DFT results

| Crystal | Symmetry | System | Theory | Remark | Surface energy [J/m2] |
|---|---|---|---|---|---|
| La-Y-Pt compound LaYPt2 | Amm2 | (010) slab, t_film = 3.8 Å | PBEsol | - | 1.2 |
| CaYCuTe3 (calcium yttrium copper telluride) | P2_1/m | (010) slab, t_film = 8.4 Å | r2SCAN+rVV10+SOC | doubtful: it includes the strain energy of another functional's geometry | 0.8 |
| Mn5FeCo6 | Cmmm | (010) surface, 11.9 Å film | r2SCAN+rVV10 | doubtful: it includes the strain energy of another functional's geometry | 2.7 |
| Ti-Co compound TiCo5 | Cmmm | (100) slab, t_film = 5.2 Å | r²SCAN | doubtful | 2.5 |
| HfZr2C3 | P-3m1 | (10-10) surface, 5.7 Å film | WC | doubtful: it includes the strain energy of another functional's geometry | 4.0 |
| Sc-Hf-In compound Sc2HfIn3 | P4/mmm | (110) slab, t_film = 8.9 Å | MACE-MPA-0 (machine-learned potential) | - | 1.1 |
| Ru-Ir compound Ru5Ir | P-62m | (10-10) slab, t_film = 16.2 Å | r²SCAN | - | 3.7 |
| MgCdZn2Te4 (magnesium cadmium zinc telluride) | P3m1 | (11-20) slab, t_film = 8.8 Å | PET-MAD-S 1.6 (machine-learned potential) | - | 0.3 |
| Zr-Pd-Cu compound ZrPd2Cu | I4/mmm | (100) slab, t_film = 3.9 Å | BEEF-vdW | doubtful: it includes the strain energy of another functional's geometry | 1.8 |
| C1 O1 Ti4 | I4_1md | (110) slab, t_film = 4.9 Å | HSE06 | doubtful: it includes the strain energy of another functional's geometry | 2.8 |
| B2 La1 N1 Rh2 | I4/mmm | (100) slab, t_film = 5.8 Å | r2SCAN+rVV10 | - | 2.3 |
| Fe-Pt-Pd-Ni compound Fe2PtPdNi2 | P4/mmm | (110) slab, t_film = 7.4 Å | HISS | doubtful: it includes the strain energy of another functional's geometry | 1.5 |